Task: estimate the ωB97M-V//r2SCAN+rVV10 result for trimethylamine adsorbed on SiOCH model surface of methylated a-SiO$_2$ (2.8 Si-CH$_3$/nm², 1.4 OH/nm²) (in-plane cell area 1.45 nm²) (remark: not checked against measurements; one patch of a glass that a learned potential made; the slab may have a lower form).
Answer: molecular ΔE$_{ads}$ (negative for binding) -0.76 eV

Task: estimate the r2SCAN+rVV10 result for (diisopropylamino)silane adsorbed on a full inhibitor layer of (dimethylamino)trimethylsilane (bound by SiMe3(NMe2) → SiC5H14N* + ½ H2; 1.9 per nm²) on Ru(0001) (clean surface) (in-plane cell area 1.57 nm²) (remark: not checked against measurements).
Answer: molecular ΔE$_{ads}$ (negative for binding) -0.55 eV